DFT results

| Compound | System | Functional | Remark | Energy relative to the polar Pca21 phase [meV per formula unit] |
|---|---|---|---|---|
| monoclinic (P21/c) HfO2 with Gd on 3.12% of the cation sites, Sc on 3.12% of the cation sites and compensating vacancies on 1.56% of the O sites | stress-free, one quasi-random Hf30GdScO63 cell | r2SCAN | not checked against measurements | -54.8 |